Calculated properties

| crystal | symmetry | case | functional | remark | result |
|---|---|---|---|---|---|
| amorphous In-Ga oxide (In:Ga = 1:1) | - | O atom (bonded to 2 In and 1 Ga; 3.40 Å from the defect) at interstitial H (charge +1; as a hydroxyl; nearest metals In at 2.7 Å, In at 2.7 Å, In at 2.8 Å, Ga at 3.0 Å and Ga at 3.4 Å) | LAK on r²SCAN geometries | such values missed their lab check; a learned potential made the glass | NQCC C_Q for ¹⁷O 5.16 MHz |
| amorphous In-Ga-Zn oxide (In:Ga:Zn = 1:2:1) | - | In atom (bonded to 6 O; 3.66 Å from the defect) at interstitial H (charge -1; as a hydroxyl; nearest metals Zn at 2.2 Å, Ga at 2.2 Å, In at 2.7 Å, Zn at 2.8 Å and Ga at 3.1 Å) | r2SCAN | not checked against measurements; a learned potential made the glass; metals trap two of the electrons, and in HSE06 such forms are almost never as stable as charge +1; without the cell's charged background, about 0.2 eV higher per unit of positive charge; with the core hole its sign may differ | initial-state In 1s core-level shift (CLS) from the mean In binding energy in the defect-free film 0.04 eV; initial-state chemical shift of the In 1s XPS binding energy from the same atom's defect-free value 0.16 eV |
| monoclinic gallium sesquioxide | - | Li_{Ga}–Al_{Ga} complex, charge -1, spin 1/2, on the Ga site with 4 O at a mean 1.84 Å and the Ga site with 6 O at a mean 2.00 Å, about C1 symmetry, nucleus: Al with 6 O at 1.78 to 2.05 Å, part of the defect, 4.31 Å from the atom with the most spin | HSE06 | - | quadrupole coupling constant CQ(²⁷Al) -7.83 MHz; quadrupole asymmetry parameter 0.46; integrated spin magnetization in the atom's Voronoi volume 0.000 electrons |
| titanium disilicide | Cmcm | Cr solute, rich limits from the elemental reference phases or the onset of spontaneous vacancy formation, neglecting secondary compound phases | r2SCAN | this method missed its lab check; this route is in doubt | equilibrium activation energy Q for diffusion via Ti vacancies in the Ti-rich limit, measured from its lowest-energy site 9.12 eV; activation energy for Ti-vacancy-mediated diffusion at equilibrium under Si-rich conditions, referenced to the most stable site 6.05 eV |
| monoclinic zirconium(IV) oxide | - | vanadium-on-zirconium substitution, charge +2, spin 1/2, about C1 symmetry, nucleus: Zr with 7 O at 2.01 to 2.32 Å, 2.15 Å from the atom with the most spin | HSE06 | a lower, rearranged state exists | integrated spin magnetization in the atom's Voronoi volume -0.013 electrons; net s-electron spin within the atom's projector augmented-wave sphere -0.002 electrons; p-projected spin magnetization within the atom's PAW sphere -0.001 electrons; d-projected spin magnetization within the atom's PAW sphere -0.010 electrons |
| β-Si3N4(0001) surface terminated with 6.0 NH2 and 6.0 NH per nm² | - | band of the antisymmetric B-H stretch of BH2 bonded to B and N (2 modes per cell) at the reacting site after the step N-H* + B2H6 → N-B2H5* + H2, simulation cell of 1.5 nm² | PBEsol | not checked against measurements; the product may have lower forms | integrated IR absorption intensity per cell, polarised along the surface normal 5.1 km/mol |
| water-solvated [NiBr2(H2O)4] complex | - | octahedrally coordinated, triplet spin state | ωB97M-V/SMD//B3LYP-D4 with 12 explicit outer waters | - | combined IAO charge of all outer-sphere H2O molecules 0.16 e |
| wurtzite AlN | P63mc | Sc on Al's site next to a vacancy of Al, charge -1, spin 1, about Cs symmetry, nucleus: N with 2 Al at 1.79 Å and 1 Sc at 1.96 Å, 3.29 Å from the atom with the most spin | HSE06 | - | a_iso(¹⁴N) 5.51 MHz; dipolar hyperfine coupling T of ¹⁴N (A∥ = A_iso + 2T) 2.93 MHz; CQ(¹⁴N) -1.50 MHz; quadrupole asymmetry parameter 0.75; integrated spin magnetization in the atom's Voronoi volume 0.125 electrons; net s-electron spin within the atom's projector augmented-wave sphere 0.005 electrons |
| 4H-carborundum | - | Al_{Si}–Al_{Si} complex, h-site Si next to h-site Si, N↑ − N↓ equivalent to 1 μB with defect charge -1 and 0 μB with defect charge -2 | r2SCAN | the pair isn't bound at some charges; such values missed their lab check | PL FWHM (0 K, electron capture, initial charge -1) 0.35 eV; emission linewidth at 0 K for hole capture by the -2 charge state 0.27 eV |
| dissociation of adsorbed CH3CH2I into adsorbed CH3CHI and H on the Ir(111) surface precovered with 1.9 MeCp ligands per nm² | - | A = 1.61 nm² | harmonic transition-state theory on optB88-vdW//rev-vdW-DF2 | the same calculation in rev-vdW-DF2 missed its lab check on clean surfaces' barriers; the barrier may be too high, as the path starts above the reactants' lowest state | log10 kf(200 °C) in s⁻¹ 1.3; log10 kf(300 °C) in s⁻¹ 3.2; log10 kf(400 °C) in s⁻¹ 4.6; common logarithm of the rate constant of the back reaction in s⁻¹ per site, at 300 °C and unit coverages 2.2 |
| Re_5 cluster supported on a MoTe2 monolayer | - | minimum-energy configuration found, non-reacted with the surface | r²SCAN+rVV10 | this method missed its lab check; rests on an intact structure that is metastable against reacting with the surface; the program warned about an electronic state | excess energy per atom relative to the bulk metal 3.62 eV; per-atom atomization energy of the supported cluster, to free atoms and the bare surface 4.34 eV; energy cost of dividing into two surface-bound clusters with 3 and 2 atoms 5.43 eV |
| fourth transition state in the aqueous cleavage of the Ti-N bond of Ti(NH2)3-NHTi(NH2)3 (a cluster model of a nitrogen-rich nitride of Ti) by HO2⁻ (keeping its O-O bond) | - | 3 further explicit waters, etchant at 1 mol/L, a path on which the metal first binds the new group; at this point: Ti-N breaks | ωB97M-V/SMD//B3LYP-D4 | - | bond order (Wiberg) of the Ti–N linkage to the departing fragment 0.03; q_IAO(central Ti) 1.27 e; IAO charge on the leaving N -1.01 e |
| amorphous InGaZnO4 generated with a cooling rate of 270 K/ps | - | Zn atom (neighbours O at 1.93, 1.94 and 2.01 Å; nearest metal Ga at 2.71 Å; 2.25 Å from the defect) at an O vacancy holding one H (charge 0; as H on metal; the missing O was bonded to 1 In, 1 Ga and 1 Zn; nearest metals Ga at 1.3 Å, Zn at 2.2 Å, In at 2.3 Å, In at 3.1 Å and Ga at 3.5 Å) | HSE06 on r²SCAN geometries | not checked against measurements; a learned potential made the glass; it may ionize in a larger cell; the isotropic part lacks core polarization; this form is never the stable one in HSE06 | isotropic HFCC of ⁶⁷Zn 125 MHz; principal ⁶⁷Zn hyperfine coupling constant of smallest magnitude 114 MHz; principal ⁶⁷Zn hyperfine coupling constant of intermediate magnitude 118 MHz; largest-magnitude ⁶⁷Zn A-tensor principal component 142 MHz |
| ruthenium monosilicide | Pm-3m | under uniaxial strain perpendicular to (100), in-plane lattice parameters fixed | r2SCAN | run without spin, though a magnetic state lies lower at the highest stress; past the first instability in r2SCAN | separation of the neighboring ruthenium atoms pulled apart most under tensile loading to 30% strain 3.787 Å; separation of the neighboring ruthenium atoms pulled apart most under tensile loading to 33% strain 3.875 Å; separation of the neighboring ruthenium atoms pulled apart most under tensile loading to 36% strain 3.962 Å; separation of the neighboring ruthenium atoms pulled apart most under tensile loading to 39% strain 4.049 Å; separation of the neighboring ruthenium atoms pulled apart most under tensile loading to 42% strain 4.137 Å; separation of the neighboring ruthenium atoms pulled apart most under tensile loading to 45% strain 4.224 Å |
| IrAl | Pm-3m | I migration by the interstitial mechanism, under 1 bar of I2, as if the solution stayed dilute and no compound formed | PBEsol + harmonic transition-state theory on rescaled r²SCAN geometries and vibrations | not checked against measurements; the real crystal is probably full of vacancies, unlike this ideal one; the small cell strains the interstitial, raising its energy; the small cell strains the saddle, raising its energy | log₁₀[Φ/(atoms m⁻¹ s⁻¹)] at 100 °C -175.7; log₁₀[Φ/(atoms m⁻¹ s⁻¹)] at 400 °C -89.7; log₁₀[Φ/(atoms m⁻¹ s⁻¹)] at 800 °C -49.7 |
| GB diffusion of Cl in the Σ5 (210)[001] symmetric tilt GB of fcc Ag | - | - | RPBE | the same calculation in r2SCAN missed its lab check | substitutional Cl energy relative to the most stable Cl site there 0.00 eV; relative stability of the Cl_Ag–V_Ag pair (energy above the most stable Cl state there) 0.08 eV; Cl interstitial(cy) energy relative to the Cl ground-state configuration there 0.28 eV |
| amorphous In-Ga mixed oxide with a molar In-to-Ga ratio of 1:2 | - | Ga atom (bonded to 4 O; 3.28 Å from the defect) at an O vacancy (charge 0; the missing O was bonded to 2 In and 1 Ga; nearest metals In at 1.6 Å, Ga at 1.8 Å, In at 2.7 Å, Ga at 3.0 Å and Ga at 3.3 Å) | HSE06 on r²SCAN geometries | such values missed their lab check; a learned potential made the glass; the sign means little, as η is near 1 | C_Q (e²qQ/h) of ⁷¹Ga -15.8 MHz |
| amorphous In-Ga-Zn oxide (In:Ga:Zn = 1:4:1) | - | O atom (neighbours Ga at 1.80 Å (which has 4 O), Ga at 1.83 Å (5 O); 2.92 Å from the defect) at an O vacancy holding one H (charge -1; as H on metal; the missing O was bonded to 3 Ga; nearest metals Ga at 1.7 Å, Ga at 1.7 Å, Ga at 1.7 Å, Ga at 3.5 Å and Ga at 3.7 Å) | r2SCAN | not checked against measurements; a learned potential made the glass; metals trap two of the electrons, and in HSE06 such forms are almost never as stable as charge +1; without the cell's charged background, about 0.2 eV higher per unit of positive charge; with the core hole its sign may differ | initial-state O 1s core-level shift (CLS) from the mean O binding energy in the defect-free film -1.20 eV; initial-state chemical shift of the O 1s XPS binding energy from the same atom's defect-free value -0.86 eV |
| the gas-phase dissociative electron attachment e⁻ + C5Me5H → C10H15⁻ (SMILES [CH2]C1=C(C)C(C)C(C)=C1C) + H | - | parent molecule: pentamethylcyclopentadiene | CCSD(T)//ωB97X-D3(BJ) | not checked against measurements | thermochemical threshold at 0 K 3.13 eV |
| bare rutile TiO2(110) | - | ordered monolayer of the phosphonic acid C6H6F9O3P (R-PO(OH)2 → RPO3H* + H*, R = 1H,1H,2H,2H-perfluorohexyl, H* on a surface anion), 2.09 molecules per nm², 2 per cell | rev-vdW-DF2 | not checked against measurements; sensitive to the slab's thickness | monolayer formation energy per molecule from the uncoated substrate and the vapor (negative values favorable) -3.07 eV; monolayer formation energy per unit area from the uncoated surface and the gas (negative if favourable) -6.4 eV/nm² |
| S adatom on W(211) | - | - | transition-state theory on r²SCAN+rVV10 with PBEsol's prefactor | this method missed its lab check on barriers; the program warned about an electronic state; the slab's magnetism may be an artefact | per-path rate constant for hopping in the lowest-barrier direction at 25 °C 6e+07 s⁻¹; per-path rate constant for hopping in the lowest-barrier direction at 100 °C 6.1e+08 s⁻¹; per-path rate constant for hopping in the lowest-barrier direction at 250 °C 8.7e+09 s⁻¹; per-path rate constant for hopping in the lowest-barrier direction at 400 °C 3.8e+10 s⁻¹ |
| boundary diffusion of interstitial N along the [1-10]-axis Σ3 (112) symmetric tilt grain boundary in CsCl-type RhAl | - | - | PBEsol | not checked against measurements | segregation energy of the defect from the RhAl lattice interior (negative = trapped at the boundary) -1.99 eV |
| Cu | Fm-3m | Zn-F pair (Zn on Cu's site and F on Cu's site), 108-site supercell, 4.33 Å apart, on lattice sites 4.37 Å apart, sharing 1 host neighbour | r2SCAN | - | shortest F-Cu interatomic distance 2.23 Å; displacement of F from the ideal lattice site 0.42 Å |
| amorphous In-Zn mixed oxide with a molar In-to-Zn ratio of 2:1 | - | O atom (bonded to 3 In and 1 Zn; to 3 In without the defect; 3.94 Å from the defect) at interstitial H (charge -1; as H on metal; nearest metals In at 1.9 Å, In at 1.9 Å, In at 2.5 Å, In at 3.1 Å and In at 3.4 Å) | r2SCAN | such values missed their lab check; a learned potential made the glass; the structure isn't a minimum in HSE06; usually not the lowest form at this charge; includes a lasting rearrangement of the glass | NQCC C_Q for ¹⁷O 4.24 MHz; η (EFG) 0.62 |